First-principles data

Calculations on the point defect Al_{Ti} in O24 P6 Ti3 W1 (R3, rhombohedral) (lattice site 3a (0 0 0), growth environment most favourable for its incorporation) with r²SCAN with HSE06 band edges (remark: further charges may be stable) yield a formation energy with Fermi level in mid gap of 0.83 eV. With r²SCAN with HSE06 band edges, we obtain for the point defect Cl_{O} in Ca5 O6 Zn1 (C2/m, monoclinic) (8j site at (0.24, 0.34, 0.75), most favorable growth conditions for the defect) (remark: further charges may be stable) a formation energy with Fermi level in mid gap of 1.17 eV.